Computed values

* orthorhombic Cr₂In₃O₁₂Sc (space group Amm2): r²SCAN average bond length from Sc to its 6 closest atoms 2.148 angstrom